Calculated properties

Crystal	Space group	experimental value	Functional	Remark	Result
MgZn2Rh3O8	R-3m	-	HSE06 hybrid DFT	-	theoretical band gap 0.00 eV
ZnNi₂F₆	P4₂/mnm	-	r²SCAN+U	-	in-plane (ab) electron effective mass 0.54 m_e; electron m* (∥ c) 0.52 m_e
Ag4Mn3O8	R32	-	r²SCAN+U	-	shortest Mn–O bond length 1.87 Å; shortest Ag–O bond length 2.19 Å
Zr₂AsN	P6₃/mmc	-	r2SCAN meta-GGA	-	atomic volume 15.8 Å^3/atom
C10H18Al2N2O12	C2	-	r²SCAN+rVV10 shifted to the HSE06 gap	-	direct absorption onset at α = 1 μm⁻¹ 6.97 eV; theoretical excess of the optical onset over the energy gap 0.35 eV; direct absorption onset at α = 10 μm⁻¹ 7.41 eV; direct-transition absorption coefficient α(589 nm) 0.00 per μm; maximum theoretical PV efficiency for a 0.5-micrometer-thick absorber (direct absorption only) 0.0 %
TiWP	P6̄2m	-	r2SCAN meta-GGA	-	ΔHf -0.82 eV/atom
C2H5N4Cl	P21	-	r²SCAN+rVV10	-	EFG Vzz (Cl) 1.87 ×10²¹ V/m²; quadrupole asymmetry parameter for chlorine 0.20; absolute value of eQV_zz/h at the chlorine nucleus 3.70 MHz; Cl NQR frequency ν_NQR (highest line) 1.86 MHz
Rb₃CoRh₂S₆	C2/m	-	r2SCAN meta-GGA	-	number of 4p electrons per rubidium atom in filled states 6.0; occupied Rb 4p band center relative to the valence band maximum -11.78 eV; number of 3d electrons per cobalt atom in filled states 7.6; occupied Co 3d band center relative to the valence band maximum -1.40 eV; number of 4d electrons per rhodium atom in filled states 7.9; occupied Rh 4d band center relative to the valence band maximum -2.32 eV
Ba₂PbTeO₆	C2/m	-	r2SCAN meta-GGA	-	shortest Te–O bond length 1.94 Å; shortest Pb–O bond length 2.45 Å; shortest Ba–O bond length 2.71 Å
Y₁₃Mg₂	P1̄	-	r2SCAN meta-GGA	-	second-order elastic constant C44 21.7 GPa; second-order elastic constant C55 22.4 GPa; second-order elastic constant C66 29.7 GPa; second-order elastic constant C14 1.5 GPa; second-order elastic constant C15 -12.2 GPa; second-order elastic constant C16 3.7 GPa
Sr2Mg12Ga7	P-3	-	r2SCAN meta-GGA	-	mean Bader basin volume V_Bader of Sr 21.2 Å3; mean Bader basin volume V_Bader of Mg 8.6 Å3; mean Bader basin volume V_Bader of Ga 46.9 Å3
C₄H₆CaN₆O₈P₂	P2₁/c	-	r2SCAN meta-GGA	-	band gap Eg neglecting spin-orbit coupling (r2SCAN) 5.46 eV
Sr₂Pa(SH)S₄	Cmc2₁	-	r²SCAN shifted to the HSE06 gap	-	static index of refraction (electronic only) 2.34; ion-clamped dielectric constant 5.46; refractive index at 589 nm 2.51; static electronic birefringence 0.167; optical anisotropy Δn (589 nm) 0.215; direct absorption onset at α = 1 μm⁻¹ 2.66 eV
Ca₂Ag₄Zn₃Ga	P4̄m2	-	r2SCAN meta-GGA	-	ρλ product along the least favorable axis 16.7 ×10⁻¹⁶ Ω m²
AuGaBrCl3	P1	-	r²SCAN+SOC	-	valence-band spin splitting 15 meV; CB spin splitting 0.00 meV; conduction-band spin-splitting coefficient α 0.07 eV Å
Nb₁₂PdAl₃	Pmmm	-	r2SCAN meta-GGA	-	EFG Vzz (Pd) 1.23 ×10²¹ V/m²; quadrupole asymmetry parameter for palladium 0.48; absolute value of eQV_zz/h at the palladium nucleus 19.7 MHz; Pd NQR frequency ν_NQR (highest line) 5.66 MHz
Cu₂CoF₈	P1̄	-	r²SCAN+U+rVV10	-	second-order elastic constant C45 9.2 GPa; second-order elastic constant C46 5.8 GPa; second-order elastic constant C56 21.0 GPa
LiTl₃U₃S₈	R3̄m	-	HSE06 hybrid DFT	-	theoretical band gap 2.17 eV
Y5Ag2Sb	I4/mcm	-	r2SCAN meta-GGA	-	ρλ product along the least favorable axis 32.2 ×10⁻¹⁶ Ω m²
CaAg₄Au₈	I4/mmm	-	r2SCAN meta-GGA	-	Drude plasma energy ħΩ_p 5.41 eV; root mean square (RMS) electron velocity on the Fermi surface 9.27 ×10⁵ m/s; bulk resistivity × electron mean free path 16.5 ×10⁻¹⁶ Ω m²; minimum plasma frequency 5.39 eV; ωp,max 5.44 eV; best-axis ρλ 16.4 ×10⁻¹⁶ Ω m²
Ba₂GdMoO₆	C2/m	-	r²SCAN+U	-	mean Bader charge on barium atoms 1.58 e; mean Bader charge on gadolinium atoms 2.10 e; mean Bader charge on molybdenum atoms 2.66 e; mean Bader charge on oxygen atoms -1.32 e
La₂Pd₅Pt	Pbam	-	r2SCAN meta-GGA	-	Re εr at 633 nm wavelength 24; optical dielectric constant (imaginary part, 633 nm) 18
olivine cadmium orthogermanate	-	Cd2GeO4 (amorphous): electron mass 0.33 m_e	r2SCAN meta-GGA	-	electron m* (∥ c) 0.25 m_e; electron effective mass along the b axis 0.27 m_e; electron effective mass along a 0.28 m_e
Cu₂CrSiS₄	I4̄2m	-	r²SCAN shifted to the HSE06 gap	-	real part of the refractive index at 589 nm with the electric field perpendicular to c 2.48; refractive index n in the crystallographic c direction at λ = 589 nm 3.13
Cu₈TeS₅	F4̄3m	-	HSE06 hybrid DFT	-	theoretical electronic band gap Eg with SOC included 0.00 eV
Sc₅Rh₄Al	P4/mmm	-	r2SCAN meta-GGA	metallic, and in good metals electrons carry most of the heat	bulk/shear modulus ratio 2.27; longitudinal elastic wave velocity (vl) 5.63 km s⁻¹; transverse acoustic velocity 2.96 km s⁻¹; average elastic wave velocity vm 3.31 km s⁻¹; characteristic Debye temperature Θ 383 K; lower limit of lattice thermal conductivity 0.97 W m-1 K-1
LaHoS₃	P2₁/m	-	HSE06 hybrid DFT	4f levels left out	theoretical direct gap Eg^dir 1.49 eV
LaSnBi₃	Pbcm	-	r²SCAN+rVV10	-	N(EF) including spin-orbit coupling 0.41 per eV per atom
Cs₂RbTl₃I₆	C2/m	-	r²SCAN+rVV10	-	ΔHf -1.21 eV/atom
Ba₂Sr₃Sb₄	P2₁/c	-	r²SCAN+rVV10	-	pressure coefficient of the band gap dE_g/dP -47.2 meV/GPa; theoretical change in band gap per unit volumetric strain 1.61 eV; theoretical logarithmic volume derivative of the minimum direct bandgap 1.71 eV; bulk modulus 34.2 GPa
La3Ni3Ge2	Cmcm	-	r2SCAN meta-GGA	-	width of the hyperbolic frequency range 0.00 eV; mean imaginary part of the interband dielectric function from 800 to 2500 nm 38
Tl2ThBr6	P21/c	-	HSE06 hybrid DFT	-	theoretical band gap 4.51 eV